{"compound": "aminated monoclinic HfO2(001) with 3.8 × 10¹⁴ cm⁻² bridging NH2 and 3.8 × 10¹⁴ cm⁻² bridging OH", "system": "reaction O-H* + Ru(EtCp)2 → O-Ru(EtCp)* + EtCpH (Ru(EtCp)2 = bis(ethylcyclopentadienyl)ruthenium), 1.06 nm² cell, gas at 10 Pa", "method": "transition-state theory on rev-vdW-DF2//r2SCAN+rVV10", "remark": "this method missed its lab check on sticking probabilities; a higher saddle may lie on the way; crowded by its periodic images; the slab has a lower form", "log10(r_net / s⁻¹) per site at 150 °C, competing reactions neglected": -18.6, "log10(r_net / s⁻¹) per site at 250 °C, competing reactions neglected": -15.2, "log10(r_net / s⁻¹) per site at 350 °C, competing reactions neglected": -12.9, "log10(r_net / s⁻¹) per site at 450 °C, competing reactions neglected": -11.2}